At the r2SCAN meta-GGA level, the (1 0 0) surface plane of W4Nb [C2/m] shows a specific surface energy of 3.40 J m-2.